Computed values

Task: estimate the DFT-PBEsol result for a $\mathrm{Ge_{In}}$ center (site 2 of 2) in In$_2$GaP$_3$ (space group P3m1, No. 156) (site fraction 1/8) (remark: doubtful).
Answer: ΔE$_{sub}$ 0.92 eV

Q: What does DFT (r2SCAN) give for a $\mathrm{Cl_{Te}}$ center (site 3 of 3) in a sheet of ordered Sb$_2$Se$_{1.5}$Te$_{1.5}$ (site fraction 1/6)?
A: The ΔE$_{sub}$ is -0.13 eV.

Task: estimate the MACE-MPA-0+D3(BJ) (machine-learned potential) result for N substituting for O in LiCuAg6O4 (space group C2) (1 in 8).
Answer: ΔE$_{sub}$ 2.77 eV

Q: What does DFT (r2SCAN) give for a $\mathrm{Si_{P}}$ center in KH$_2$PO$_3$Te (space group Cm, No. 8) (site fraction 1/4)?
A: The ΔE$_{sub}$ is -0.92 eV.